First-principles data

HSE06 gives SrPb2O2Cl2 (C2/m) a computed band gap E_g of 3.4 eV.
HSE06 predicts that the hexagonal CsVCl3 (11-20) surface (P6_3/mmc) (14.4 Å film) (remark: not the ground state) has a max. atomic spin moment m_s of 2.640 μ_B.